Computed values

PBEsol on HSE06 geometries run on wurtzite aluminum nitride (#186), boron–nitrogen complex (B_Al–N_i), charge +1, spin 1, about Cs symmetry, nucleus: N with 1 N at 1.27 Å, 1 B at 1.62 Å and 1 Al at 2.02 Å, part of the defect and with the most spin (remark: the ground state is unsure; the sign means little, as η is near 1) finished: quadrupole coupling eQVzz/h of ¹⁴N = 0.96 MHz
HSE06+D3(BJ)//r2SCAN+rVV10 run on single Mg adatom on α-cristobalite SiO2(101) with 4.9 F per nm², unreacted with the surface (remark: the same calculation in r2SCAN+rVV10 missed its lab check) finished: binding energy against the free atom (positive if bound) = 0.26 eV
HSE06 run on monoclinic hafnia (#14), fluorine–zirconium complex (F_O–Zr_Hf), charge 0, spin 1/2, on the O site with 3 Hf at a mean 2.08 Å, about C1 symmetry, nucleus: Hf with 7 O at 2.05 to 2.28 Å, 3.57 Å from the atom with the most spin (remark: hardly checked against measurements for such a metal; the isotropic part lacks core polarization) finished: principal ¹⁷⁷Hf hyperfine value (smallest in size) = 8.06 MHz, principal ¹⁷⁷Hf hyperfine value (middle in size) = 8.68 MHz, principal ¹⁷⁷Hf hyperfine value (largest in size) = 9.34 MHz
r2SCAN ΔSCF on r2SCAN+rVV10 geometries run on clean Ge(100)-p(2×2) with buckled dimers, O atom (in OH; bonded to H, and to Ge of the surface) of the adsorbed product of the step H2O → OH* + H* (H2O dissociates at a bond to H), coverage 0.78 per nm² (remark: not checked against measurements; the product may have lower forms) finished: core-level O 1s binding-energy shift (relative to O bonded to 2 H in gaseous H2O) = -3.83 eV, initial-state part of the O 1s shift (relative to O bonded to 2 H in gaseous H2O) = 0.14 eV, final-state (screening) part of the O 1s shift (relative to O bonded to 2 H in gaseous H2O) = -3.97 eV
PBEsol with a finer k-mesh on r2SCAN+rVV10 geometries run on TiN(001)/P4mm-PbZr0.5Ti0.5O3(001)/TiN(001) capacitor under short-circuit boundary conditions, 16 cation planes thick, ending in (Zr,Ti)O2 below and PbO above, ordered alloy, rock-salt TiN strained to fit the film, abrupt single-domain model, polarized toward the top interface (remark: the same calculation in HSE06 missed its lab check; the electrode is strained by up to 5.5%; sensitive to spin; a band edge may be pinned at the Fermi level) finished: electron barrier (interface that the polarization points away from) = 0.24 eV, electron barrier (interface that the polarization points toward) = 0.27 eV, hole barrier (interface that the polarization points away from) = 2.15 eV, hole barrier (interface that the polarization points toward) = 2.12 eV
r²SCAN run on Os (osmium) (#194), scandium on a lattice site (remark: not checked against measurements) finished: solution energy (against bulk Sc) = -0.11 eV
HSE06 run on H interstitial (H_i) near the interface, o-HfO2(100) on a-Al2O3, 0.7 Å into the orthorhombic HfO2 from interface 1, bonded to 1 O at charge +1, bonded to 2 Hf at charge -1 (remark: one site in one model; shallow levels aren't counted; its depth differs with its charge) finished: stable charge with the Fermi level at the VBM of orthorhombic HfO2 = 1 e, stable charge with the Fermi level at the CBM of orthorhombic HfO2 = -1 e
r²SCAN run on Ti5Si3 (P63/mcm), Ir on Si's site finished: magnetic moment of Ir = 0 μB, relaxation volume = 2.7 Å³, shortest Ir-Ti distance = 2.62 Å, shortest Ir-Si distance = 2.88 Å
r2SCAN+rVV10//rev-vdW-DF2 run on RhCl3/RhAl(110) adsorption system (Al/Rh-terminated, 4.9 C2H5/nm² preadsorbed), 1.01 nm² cell (remark: the same calculation in rev-vdW-DF2 missed its lab check on clean surfaces) finished: adsorption energy (negative if bound) = -3.57 eV
TASK run on an O vacancy near the interface of amorphous La2O3 on amorphous SiO2, 6.1 Å into the amorphous La2O3 from interface 1, at a site bonded to 4 La (remark: one site in one model; a metastable level in HSE06; includes a wider rearrangement of the stack; not converged with the cell's size; the same calculation in HSE06 missed its lab check) finished: transition level above valence band of amorphous La2O3 (+1/-1) = 3.76 eV
LAK on r2SCAN geometries run on amorphous InZnO_x (In/Zn = 5/1), Zn atom (bonded to 4 O at 1.92 to 2.02 Å), defect-free, quenched sample 7 (remark: such values missed their lab check; a learned potential made the glass) finished: quadrupole coupling C_Q of ⁶⁷Zn = -15.1 MHz
harmonic transition-state theory on rev-vdW-DF2 run on reaction Co(iPr-dad)2* → Co(iPr-dad)* + iPr-dad* on Co/Si-terminated CoSi(100) precovered with 0.6 iPr-dad per nm², 1.56 nm² cell, iPr-dad: 1,4-diisopropyl-1,4-diazabutadiene (remark: this method missed its lab check on clean surfaces' barriers; close to its periodic image, so may depend on the cell's size; a lower path may have been missed; only an estimate, as no saddle converged; may be too fast, as any rise to the separated fragments isn't counted) finished: log10 of the forward rate constant in s⁻¹ (200 °C) = -6.8, log10 of the forward rate constant in s⁻¹ (300 °C) = -3.6, log10 of the forward rate constant in s⁻¹ (400 °C) = -1.3